Simulation summary

According to r2SCAN+rVV10, Na2MnHf2Te6 (C2/m) has a magnetic moment of 0.00 μ_B/atom.
At the r2SCAN level, Co2NiRh (Pmma) shows a magnetic moment of 1.40 μ_B/atom.
At the r2SCAN level, Zr2MnIr4Si3 (P-4m2) shows a magnetic moment of 0.00 μ_B/atom.
According to r2SCAN, FeIr5 (Cm) has a magnetic moment of 0.00 μ_B/atom.